Compound & Symmetry & System & experimental value & Functional & Remark & Work function [eV] \\
\hline
VTaC2 & R-3m & (10-10) surface, 5.3 Å film & - & r2SCAN & - & 4.30 \\
V$_{2}$CB (110) & P4/mmm & film thickness 4.2 Å & - & PBE & - & 4.54 \\
ZrSnS2Se2 & - & Cl substituting for Se in a sheet, 25% Cl & - & PBEsol & doubtful: the k-mesh, or the interpolation on it, may be too coarse & 5.45 \\
SbGaSe$_{2}$Te & R3m & two-dimensional crystal, 2-layer slab & - & r2SCAN+D3(BJ) & doubtful & 4.20 \\
ordered Ta$_{0.5}$Nb$_{0.5}$C & - & (10$\bar{1}$0) thin film, around 8 angstroms thick, outermost carbon swapped out for silicon & - & PBEsol & - & 4.99 \\
hcp aluminium (10$\bar{1}$0) & P6$_{3}$/mmc & film thickness 4.9 Å & Al (Fm-3m): work function = 4.26 eV & revPBE+D3(BJ) & - & 3.86 \\
VCr2SeSTe4 & - & sheet & - & PBEsol & doubtful & 4.92 \\
WAs & I41md & (110) surface, 5.9 Å film & - & PBEsol & - & 4.55 \\
CdSiS$_{3}$ & P3m1 & two-dimensional crystal, 2-layer slab & - & r2SCAN+D3(BJ) & doubtful & 4.95 \\
B2 RuTi (110) & Pm$\bar{3}$m & film thickness 6.5 Å & - & PBE & - & 4.62 \\
beta-LiPb (110) & Pm$\bar{3}$m & film thickness 22.7 Å & - & PBEsol & - & 3.68 \\
ordered Hf$_{0.5}$Ti$_{0.5}$N (110) & P4/mmm & film thickness 8.8 Å & - & PBE & - & 2.24 \\
Pt3Au2Ag & Amm2 & (010) surface, 8.3 Å film & - & PBEsol & - & 5.05 \\
B1 tin monocarbide (001) & - & film thickness 7.1 Å & - & PBE+SOC & - & 4.29 \\
NiIn$_{4}$ (110) & Ccce & film thickness 10.9 Å & - & PBEsol & - & 4.01 \\
ditantalum carbide & - & (10$\bar{1}$0) thin film, around 8 angstroms thick, outermost tantalum swapped out for niobium & - & PBE & - & 3.27 \\
PtCoO$_{2}$ delafossite (11$\bar{2}$0) & - & film thickness 4.3 Å & - & WC & - & 4.72 \\
Pd$_{2}$Ni$_{3}$ (110) & I4/mmm & film thickness 3.8 Å & - & PBE & - & 5.00 \\
SrCaMg4 & P63mc & (10-10) surface, 11.0 Å film & - & PBEsol & - & 2.96 \\
B20 RhGe & P213 & (001) surface, 7.3 Å film & - & PBEsol & - & 4.63 \\
MoSi$_{2}$C$_{3}$ (010) & Imm2 & film thickness 4.8 Å & - & LDA & - & 5.62 \\
ordered W$_{0.5}$Mo$_{0.5}$Si$_{2}$ (110) & C2/m & film thickness 8.9 Å & - & PBE & - & 4.99 \\
Ta$_{3}$Te$_{4}$S$_{2}$ & - & two-dimensional crystal & - & PBE & - & 4.31 \\
NdRh2Si2 & I4/mmm & (100) surface, 6.0 Å film & - & PBE & - & 3.72 \\